{"formula": "neutral K atom interacting with a neutral Nb atom in vacuum", "case": "lowest electronic state found, unrestricted calculation", "xc": "scalar-relativistic r2SCAN", "net number of unpaired spins at a separation of 0.25 Å": 4, "net number of unpaired spins at a separation of 0.3 Å": 6, "net number of unpaired spins at a separation of 0.4 Å": 2, "net number of unpaired spins at a separation of 0.45 Å": 2, "net number of unpaired spins at a separation of 0.5 Å": 2, "net number of unpaired spins at a separation of 0.6 Å": 2}
{"formula": "neutral As atom interacting with a neutral W atom in vacuum", "case": "lowest electronic state found, unrestricted calculation", "xc": "scalar-relativistic r2SCAN", "net number of unpaired spins at a separation of 1.5 Å": 3, "net number of unpaired spins at a separation of 1.6 Å": 3, "net number of unpaired spins at a separation of 1.8 Å": 3, "net number of unpaired spins at a separation of 2 Å": 3}
{"formula": "neutral Mg atom interacting with a neutral Al atom in vacuum", "case": "lowest electronic state found, unrestricted calculation", "xc": "scalar-relativistic PBE0", "remark": "unlike r2SCAN's", "net number of unpaired spins at a separation of 2 Å": 1}
{"formula": "an isolated pair of neutral Fe and Ge atoms", "case": "lowest electronic state found, spin-unrestricted", "xc": "scalar-relativistic r2SCAN", "net number of unpaired spins at a separation of 0.6 Å": 0.00, "net number of unpaired spins at a separation of 0.7 Å": 0.00, "net number of unpaired spins at a separation of 0.8 Å": 2, "net number of unpaired spins at a separation of 0.9 Å": 2, "net number of unpaired spins at a separation of 1 Å": 2, "net number of unpaired spins at a separation of 1.2 Å": 2}